r2SCAN meta-GGA predicts that Y2Ni12Sb7 (P-6) has a density ρ of 8.55 g/cm^3, an E_compound − E_competing phases of 63 meV per atom, a cohesion energy of 4.24 eV/atom and a DOS at the Fermi level of 0.52 per eV per atom.

r2SCAN meta-GGA gives Li3Ni2In3 (R3m) a density ρ of 6.49 g/cm^3, an E_compound − E_competing phases of 28 meV per atom, a cohesion energy of 2.92 eV/atom and a DOS at the Fermi level of 0.40 per eV per atom.

r2SCAN meta-GGA predicts that Sc17B36Sb (R-3m) has a density ρ of 3.87 g/cm^3, an E_compound − E_competing phases of 50 meV per atom, a cohesion energy of 6.25 eV/atom and a DOS at the Fermi level of 0.22 per eV per atom.

r2SCANh gives Cu8In7GaSe8S8 (C2) a density ρ of 5.25 g/cm^3 and an E_compound − E_competing phases of 11 meV per atom.

r2SCAN meta-GGA predicts that Sr3BiN (P63/mmc) has a density ρ of 5.44 g/cm^3, an E_compound − E_competing phases of 14 meV per atom and a cohesion energy of 3.54 eV/atom.

r2SCAN meta-GGA predicts that Pd3B (Pnma) has a density ρ of 10.78 g/cm^3, an E_compound − E_competing phases of -8 meV per atom, a cohesion energy of 4.89 eV/atom and a DOS at the Fermi level of 0.36 per eV per atom. Experiment gives it a density of 10.925 g/cm³ (X-ray).

r2SCAN meta-GGA gives BaGaN (P4/nmm) a density ρ of 5.55 g/cm^3, an E_compound − E_competing phases of 98 meV per atom, a cohesion energy of 3.81 eV/atom and a DOS at the Fermi level of 0.28 per eV per atom.

r2SCAN meta-GGA gives MgNi4O6 (Cmcm) a density ρ of 5.90 g/cm^3, an E_compound − E_competing phases of 70 meV per atom, a cohesion energy of 4.81 eV/atom and a DOS at the Fermi level of 0.25 per eV per atom.

HSEsol gives Cs12Pb11ZnBr24Cl12 (P1) a density ρ of 4.82 g/cm^3 and an E_compound − E_competing phases of 21 meV per atom.

r2SCAN meta-GGA predicts that Ru2Be2Ga (P4/mbm) has a density ρ of 8.75 g/cm^3, an E_compound − E_competing phases of -32 meV per atom, a cohesion energy of 5.05 eV/atom and a DOS at the Fermi level of 0.20 per eV per atom.

r2SCAN meta-GGA gives Zr2Rh5Si3 (Cmc21) a density ρ of 8.69 g/cm^3, an E_compound − E_competing phases of 48 meV per atom, a cohesion energy of 6.24 eV/atom and a DOS at the Fermi level of 0.46 per eV per atom.

r2SCAN+rVV10 gives AgPS (Pnma) a density ρ of 4.63 g/cm^3, an E_compound − E_competing phases of 39 meV per atom and a cohesion energy of 3.41 eV/atom.